compound  system  method  remark  result
Sn-doped InN (P63mc, 2.78% of In sites substituted, 8.9×10²⁰ cm⁻³)  neutral dopants in a periodic supercell, undoped r2SCAN lattice parameters, without SOC  LAK on r2SCAN geometries  not checked against measurements  E$_{F}$ relative to the CB edge (undoped host, rigid bands, equal number of added electrons) 1.516 eV; g(E$_{F}$) of the undoped host in the rigid-band model at equal electron concentration 1.6e+21 per eV per cm³
R3m phase of InGaZnO$_{4}$ with titanium impurities occupying 4% of the zinc lattice sites (4.9×10²⁰ per cm³)  crystalline, separate Ga and Zn layers, periodic dopants (q = 0), undoped r2SCAN cell, w/o SOC  TASK on r2SCAN geometries  not checked against measurements  E$_{F}$ − E$_{C}$ (undoped host with the same number of electrons in jellium) 1.061 eV
P-doped ZnO (P63mc, 2.78% of Zn sites substituted, 1.2×10²¹ cm⁻³)  neutral dopants in periodic images, cell of undoped host at r2SCAN, C$_{s}$, no SOC  TASK on r2SCAN geometries  not checked against measurements; another form is close in energy, and other methods may prefer it  height of the Fermi level above the conduction band bottom 0.960 eV
AlSb:Te (F-43m, N_Te = 2.7×10²⁰ cm⁻³, 1.56% of Sb sites)  neutral dopants in a periodic supercell, lattice constants fixed at the undoped r2SCAN+rVV10 values, without SOC  LAK on r2SCAN geometries  not checked against measurements  height of the Fermi level above the conduction band bottom 0.109 eV
iodine-doped 2H-MoSe$_{2}$ (P63/mmc) at a doping level of 3.2×10²⁰ atoms/cm³ (1% Se-site substitution)  layered crystal in bulk form, neutral dopant superlattice, r2SCAN+rVV10 cell parameters of the undoped host, SOC excluded  r2SCAN on r2SCAN+rVV10 geometries  not checked against measurements  E$_{F}$ relative to the CB edge (undoped host, rigid bands, equal number of added electrons) 0.083 eV; g(E$_{F}$) of the undoped host in the rigid-band model at equal electron concentration 6.1e+21 per eV per cm³
W-doped anatase TiO$_{2}$ (I41/amd) with 3.12% of the Ti sites substituted (9.1×10²⁰ cm⁻³)  neutral dopants in a periodic supercell, undoped r2SCAN lattice parameters, without SOC  TASK on r2SCAN geometries  not checked against measurements  E$_{F}$ relative to the CB edge (undoped host, rigid bands, equal number of added electrons) 0.431 eV; g(E$_{F}$) of the undoped host in the rigid-band model at equal electron concentration 8.7e+21 per eV per cm³
Sb_Sn-doped Zn$_{2}$SnO$_{4}$ (P$_{4122}$) at 12.5% site fraction, 1.5×10²¹ Sb/cm³  neutral dopants in a periodic supercell, undoped r2SCAN lattice parameters, without SOC  r²SCAN  not checked against measurements; the Fermi level is uncertain  height of the Fermi level above the conduction band bottom 1.361 eV
Sb_Sn-doped Zn$_{2}$SnO$_{4}$ (P$_{4122}$) at 25% site fraction, 3.1×10²¹ Sb/cm³  neutral dopants in a periodic supercell, undoped r2SCAN lattice parameters, without SOC  HSE06 on r2SCAN geometries  not checked against measurements  height of the Fermi level above the conduction band bottom 1.881 eV
ZnSe:Al (F-43m, N_Al = 3.4×10²⁰ cm⁻³, 1.56% of Zn sites)  neutral dopants in a periodic supercell, undoped r2SCAN lattice parameters, without SOC  LAK on r2SCAN geometries  not checked against measurements  E$_{F}$ − E$_{C}$ (undoped host with the same number of electrons in jellium) 0.803 eV
GaSb (F-43m) with 6.25% of the Ga atoms replaced by Ge (1.1×10²¹ cm⁻³)  neutral dopants in a periodic supercell, lattice constants fixed at the undoped r2SCAN+rVV10 values, without SOC  LAK on r2SCAN geometries  not checked against measurements; the sampled k-points may miss some valleys  E$_{F}$ − E$_{C}$ (undoped host with the same number of electrons in jellium) 0.566 eV
InGaZnO$_{4}$ (R3m) containing 1.4×10²¹ cm⁻³ of Y_Zn defects (11.1% of Zn sites)  crystalline, separate Ga and Zn layers, periodic dopants (q = 0), undoped r2SCAN cell, w/o SOC  LAK on r2SCAN geometries  not checked against measurements  E$_{F}$ − E$_{C}$ (undoped host with the same number of electrons in jellium) 1.312 eV
ZnTe (F-43m) with 6.25% of the Zn atoms replaced by Al (1.1×10²¹ cm⁻³)  neutral dopants in a periodic supercell, lattice constants fixed at the undoped r2SCAN+rVV10 values, without SOC  HSE06 on r2SCAN geometries  not checked against measurements; the sampled k-points may miss some valleys  height of the Fermi level above the conduction band bottom 0.688 eV
substitutionally Nb-doped MgZnO$_{2}$ (Pmc21, 6.25% of Zn sites, 1.3×10²¹ cm⁻³)  ordered-alloy model without spin-orbit coupling, periodic arrangement of neutral dopant atoms, undoped bulk r2SCAN cell dimensions  TASK on r2SCAN geometries  not checked against measurements  height of the Fermi level above the conduction band bottom 0.957 eV